A pair made of a vacant O site and a vacant O site in θ-Al2O3 (C2/m) (charge -1, spin 1/2, on the O site with 3 Al at a mean 1.83 Å and the O site with 3 Al at a mean 1.79 Å, about C1 symmetry, nucleus: Al with 3 O at 1.79 to 1.84 Å, 3.15 Å from the atom with the most spin) was studied in r2SCAN on HSE06 geometries (remark: the isotropic part lacks core polarization), where its isotropic ²⁷Al HFCC equals 315 MHz and its b(²⁷Al) = (A_∥ − A_iso)/2 equals 17.5 MHz. Within PBEsol on HSE06 geometries, Zr substituting for Al in wurtzite AlN (P63mc) (charge -1, spin 1, about C3v symmetry, nucleus: Al with 4 N at 1.86 to 1.93 Å, 2.84 Å from the atom with the most spin, mean of 3 alike) (remark: the isotropic part lacks core polarization) is found to have an isotropic ²⁷Al HFCC of 5.70 MHz and a b(²⁷Al) = (A_∥ − A_iso)/2 of 0.79 MHz.